First-principles data

With r²SCAN+rVV10, we obtain for a wurtzite ZnO (0001) slab model (space group P63mc, 6 cation layers, no substrate) (2×2 cell, with 3 × (OH⁻ added on the positive face and H⁺ added on the negative face) per 36 Å² cell) (remark: not checked against measurements) a mean nearest-neighbor cation–anion distance in cation layer 1 from the polarization's positive face of 2.080 Å, a mean nearest-neighbor cation–anion distance in cation layer 2 from the polarization's positive face of 1.974 Å, a mean nearest-neighbor cation–anion distance in cation layer 3 from the polarization's positive face of 1.976 Å, a mean nearest-neighbor cation–anion distance in cation layer 4 from the polarization's positive face of 1.976 Å, a mean nearest-neighbor cation–anion distance in cation layer 5 from the polarization's positive face of 1.979 Å and a mean nearest-neighbor cation–anion distance in cation layer 6 from the polarization's positive face of 1.970 Å.
With r²SCAN+rVV10, we obtain for a (001)-cut slab of alpha-PbO$_2$-type SnO$_2$ (Pbcn) with 4 cationic layers and vacuum on both sides (indexed on a 4.7 × 5.7 × 5.2 Å cell, bare) (remark: not checked against measurements; it may have no barrier to the lower form; only metastable) an average bond length d$_{avg}$ in cation layer 1 from the surface (mean of both sides of the slab) of 2.043 Å and an average bond length d$_{avg}$ in cation layer 2 from the surface (mean of both sides of the slab) of 2.061 Å.
Calculations on a free-standing (111) film of 5 cation layers cut from cubic (fluorite, Fm-3m) CeO2 (with 3 HF taken up on each face per 51 Å² cell) with r²SCAN+rVV10 (remark: not checked against measurements) yield an average bond length d$_{avg}$ in cation layer 1 from the surface (mean of both sides of the slab) of 2.311 Å, an average bond length d$_{avg}$ in cation layer 2 from the surface (mean of both sides of the slab) of 2.349 Å and an average bond length d$_{avg}$ in cation layer 3 from the surface (mean of both sides of the slab) of 2.350 Å.
With r²SCAN+rVV10, we obtain for a freestanding (201)-oriented antipolar Pbca Hf$_{0.5}$Zr$_{0.5}$O$_2$ thin film with a thickness of 8 cation layers (indexed on a 10.0 × 5.2 × 5.1 Å cell, Hf and Zr in alternate planes, with 6 H2O taken up on each face per 75 Å² cell) (remark: not checked against measurements; some molecules are loosely bound and turn easily; sensitive to the arrangement of H) an average bond length d$_{avg}$ in cation layer 1 counted from the side where the vacuum level is higher of 2.116 Å, an average bond length d$_{avg}$ in cation layer 2 counted from the side where the vacuum level is higher of 2.140 Å, an average bond length d$_{avg}$ in cation layer 3 counted from the side where the vacuum level is higher of 2.141 Å, an average bond length d$_{avg}$ in cation layer 4 counted from the side where the vacuum level is higher of 2.141 Å, an average bond length d$_{avg}$ in cation layer 5 counted from the side where the vacuum level is higher of 2.141 Å and an average bond length d$_{avg}$ in cation layer 6 counted from the side where the vacuum level is higher of 2.141 Å.
With r²SCAN+rVV10, we obtain for a free-standing (101) film of 6 cation layers cut from rutile (P42/mnm) GeO2 (2×1 cell, with 2 NH3 taken up on each face per 46 Å² cell) (remark: not checked against measurements) an average bond length d$_{avg}$ in cation layer 1 from the surface (mean of both sides of the slab) of 1.883 Å, an average bond length d$_{avg}$ in cation layer 2 from the surface (mean of both sides of the slab) of 1.887 Å and an average bond length d$_{avg}$ in cation layer 3 from the surface (mean of both sides of the slab) of 1.888 Å.